Calculated properties

According to hybrid DFT (HSE06), Mn at the Hf position in monoclinic hafnium oxide (P21/c) (charge +2, spin 5/2, about C1 symmetry, nucleus: Mn with 6 O at 1.83 to 2.05 Å, part of the defect and with the most spin) has a Voronoi spin population of the atom of 2.956 electrons, a s-projected spin magnetization within the atom's PAW sphere of 0.015 electrons, a l = 1 component of the spin population in the atom's PAW sphere of 0.022 electrons and a d-orbital spin population in the atom's PAW sphere of 2.914 electrons. At the r2SCAN on HSE06 geometries level, interstitial C in aluminum nitride (charge +3, spin 1/2, about C3v symmetry, nucleus: Al with 4 N at 1.81 to 1.94 Å and 1 C at 2.24 Å, 2.24 Å from the atom with the most spin, mean of 3 alike) (remark: this charge is never the stable one; a lower, rearranged state exists) shows a Voronoi spin population of the atom of 0.006 electrons. According to r2SCAN on HSE06 geometries, interstitial Os in diamond cubic Si (Fd-3m) (charge 0, spin 1, about Td symmetry, nucleus: Si with 4 Si at 2.32 to 2.35 Å, 4.78 Å from the atom with the most spin, mean of 4 alike) has a Voronoi spin population of the atom of 0.002 electrons. At the PBEsol on HSE06 geometries level, Ti on Si's site in β-Si3N4 (P63/m) (charge -1, spin 1/2, about Cs symmetry, nucleus: Si with 4 N at 1.68 to 1.76 Å, 3.0 Å from the atom with the most spin, mean of 2 alike) shows a Voronoi spin population of the atom of 0.025 electrons. According to hybrid DFT (HSE06), B at the C position in 4H-silicon carbide (4H polytype, charge 0, spin 1/2, on the quasi-cubic site of C, about C1 symmetry, nucleus: Si with 3 C at 1.87 to 1.90 Å and 1 B at 1.99 Å, 1.99 Å from the atom with the most spin) has a Voronoi spin population of the atom of 0.093 electrons, a s-projected spin magnetization within the atom's PAW sphere of 0.004 electrons, a l = 1 component of the spin population in the atom's PAW sphere of 0.054 electrons and a d-orbital spin population in the atom's PAW sphere of 0.013 electrons. According to r2SCAN on HSE06 geometries, the F–P complex (F_O–P_Si) in α-quartz silica (P3221) (charge -1, spin 1/2, about C1 symmetry, nucleus: Si with 4 O at 1.59 to 1.63 Å, 4.38 Å from the atom with the most spin) (remark: this charge is never the stable one) has a Voronoi spin population of the atom of 0.007 electrons.